First-principles data

Within r²SCAN, trigonal H1 Mn2 N1 (P-3m1, no. 164) is found to have a density of 6.11 g/cm³, an energy above competing phases of 79 meV/atom, a cohesive energy of 3.70 eV/atom and a states at Fermi level of 0.20 per eV per atom.

Within r²SCAN, NaLiIn5 (P4/mmm) is found to have a density of 5.90 g/cm³, an energy above competing phases of 73 meV/atom, a cohesive energy of 2.25 eV/atom and a states at Fermi level of 0.37 per eV per atom.

Within r2SCAN+rVV10, monoclinic Hg3 Se4 Tl2 (C2/c, no. 15) is found to have a density of 8.83 g/cm³, an energy above competing phases of -22 meV/atom and a cohesive energy of 2.30 eV/atom.

Within r²SCAN, rhombohedral ordered Ba0.5Ca0.5TeS3 (R3, no. 146) is found to have a density of 3.52 g/cm³, an energy above competing phases of 61 meV/atom and a cohesive energy of 3.60 eV/atom.